Calculated properties

| Compound | Space group | System | Theory | Remark | Result |
|---|---|---|---|---|---|
| Zr2TiGe2 | P4/mbm | on the lattice of Zr2TiSi2 | PBEsol | - | average DOS within approximately ±0.2 eV of the Fermi level 0.985 states/eV per atom |
| Pt | #166 | - | HSE03+SOC | - | average DOS within approximately ±0.2 eV of the Fermi level 1.286 states/eV per atom; mean magnitude of the group velocity on the Fermi surface 4.359 10⁵ m/s |
| Ba3SrMg4 | P4/mmm | +3% uniaxial strain along [001] | WC | - | average DOS within approximately ±0.2 eV of the Fermi level 0.880 states/eV per atom |
| Pt2ZnGe2 | #164 | at 8 GPa | r2SCAN+D3(BJ) | - | average DOS within approximately ±0.2 eV of the Fermi level 0.362 states/eV per atom |
| Mn2Ir3Zn | #123 | - | PBEsol | not the ground state | average DOS within approximately ±0.2 eV of the Fermi level 0.882 states/eV per atom; degree of spin polarisation around E_F 8.68 %; highest spin magnetic moment among all atomic sites 0.748 μB |
| Bi2Te3-type In2Te3 | #166 | at 2 GPa | PBEsol+D3(BJ) | - | average DOS within approximately ±0.2 eV of the Fermi level 0.273 states/eV per atom |
| AuCu2Li | #119 | - | r2SCAN | - | average DOS within approximately ±0.2 eV of the Fermi level 0.251 states/eV per atom; mean magnitude of the group velocity on the Fermi surface 10.22 10⁵ m/s |
| CoAgCu3 | #160 | (0001)-plane biaxial strain: -3%, cell clamped out of plane | vdW-DF-C09 | - | average DOS within approximately ±0.2 eV of the Fermi level 0.570 states/eV per atom; degree of spin polarisation around E_F -44.91 %; highest spin magnetic moment among all atomic sites 1.466 μB |